DFT results

WTa in Cmme, orthorhombic, (110) face, 5.2 Å thin film; PBEsol; workfunction 4.18 eV
MoWTa2S8 in Pmm2, orthorhombic, Ta_i^{0} defect, 24-atom host supercell, chemical potentials taken from the elemental phases; MACE-MPA-0 (machine-learned potential) (remark: doubtful: it includes the strain energy of another functional's geometry); E_f 0.36 eV
In5AlN6 in P-4m2; SCAN; mean atomic volume 14.6 Å^3/atom
Cd2AsI in P3m1, sheet, 1 layer; PBE+D3(BJ); energy of cleavage 0.28 J/m2
Ni3Pt2Co3 in P-4m2, tetragonal, Cu_Ni defect (next to 4 Co, 4 Ni and 4 Pt), biaxial ε∥ = +0.8% on (001), 8.33% Cu; PBE; density of states N(E) averaged over approximately EF ± 0.4 eV 1.151 states/eV per atom; DOS spin polarization near EF -57.37 %; total magnetization of the cell 31.41 μ_B; maximum site-projected spin moment 1.774 μ_B
Rb5KF6 in C2/m, monoclinic; PET-MAD-S 1.6+D3(BJ) (machine-learned potential); G_Hill 15.20 GPa; aggregate Young's modulus Y (VRH) 39.67 GPa; highest Γ-point phonon frequency of the simulation cell 258.0 cm^-1; formation energy referenced to the Fm-3m phases of KF and RbF 3.376 meV atom⁻¹; Poisson's ratio (Hill) 0.305; vL (polycrystal) 3.788 km s⁻¹
WMoN in I-4m2, (100) surface, 8.5 Å film; PBEsol; workfunction 4.13 eV
Ru2WZr3Si3 in Amm2, orthorhombic; PBEsol; density of states N(E) averaged over approximately EF ± 0.4 eV 0.393 states/eV per atom
NbTaAgLiO6 in R3, rhombohedral; WC; mean atomic volume 11.5 Å^3/atom
C40 CrSi2 in P6_222, hexagonal, (0001) face, 8.5 Å thin film; PBEsol (remark: doubtful: it includes the strain energy of another functional's geometry); surface energy γ 2.17 J/m2
IrCo3Ti4Sb4 in P-43m, cubic; PET-OMat-S (machine-learned potential); G_Hill 69.83 GPa; aggregate Young's modulus Y (VRH) 178.3 GPa; highest Γ-point phonon frequency of the simulation cell 298.1 cm^-1; formation energy referenced to the F-43m phases of TiCoSb and TiIrSb 12.77 meV atom⁻¹; Poisson's ratio (Hill) 0.277; vL (polycrystal) 5.263 km s⁻¹
MgY in P-6m2, neutral C interstitial, 24-atom cell; PBE+D3(BJ)-ATM+SOC (remark: doubtful: the cells may differ in a second way, such as a distortion that only some of them made, so their differences needn't come from the stated change); density of states N(E) averaged over approximately EF ± 0.4 eV 1.124 states/eV per atom